Formula & Symmetry & System & Functional & Remark & Result \\
\hline
SbSO3F & P21/m & - & r2SCAN & - & cell volume per atom 16.2 Å³ per atom \\
GeS$_{2}$ & I$\bar{4}$2d, #122 & +3% equibiaxial strain in (001), other strain components zero & PET-OMat-S (machine-learned potential) & without LO-TO splitting & ω$_{max}$(Γ) 374 cm^-1 \\
PtZn$_{2}$ & P$\bar{3}$m1, #164 & - & LDA (VWN)+SOC & doubtful & average band velocity magnitude at E$_{F}$ 7.717 10⁵ m/s \\
PbSi$_{4}$GeC$_{4}$ & Cm, #8 & - & PET-OMat-S (machine-learned potential) & without LO-TO splitting & ω$_{max}$(Γ) 860 cm^-1 \\
NaSrP & R$\bar{3}$m, #166 & - & PBEsol & - & cell volume per atom 29.2 Å³ per atom \\
CsLiPdF$_{6}$ & P312, #149 & - & PET-OMAD-S (machine-learned potential) & - & cell volume per atom 17.4 Å³ per atom \\
MgCuTeF & P4/nmm, #129 & - & PET-MAD-S 1.6 (machine-learned potential) & - & lowest optical phonon frequency at Γ (imaginary shown as negative) 42.41 cm^-1 \\
Mg$_{2}$CoZn$_{2}$In & C2/m, #12 & - & LDA & - & calculated energy band gap 0.00 eV \\
Mn$_{2}$CoGe & F$\bar{4}$3m, #216 & -0.75% axial strain in the [001] direction & CHGNet 0.3.0 (machine-learned potential) & without LO-TO splitting & ω$_{max}$(Γ) 158 cm^-1 \\
half-Heusler TiIrSb & - & - & PBEsol & - & incompressibility 173 GPa \\
Cu2Si & P4/nmm & - & PBEsol & - & bulk resistivity × MFP, c direction 8.929 10⁻¹⁶ Ω m² \\
Sn$_{3}$Si$_{5}$ & R3m, #160 & - & PBEsol & - & incompressibility 67 GPa \\